First-principles data

SnIr2 (Pnma, orthorhombic) was studied in LDA, where its theoretical energy band gap equals 0.0 eV.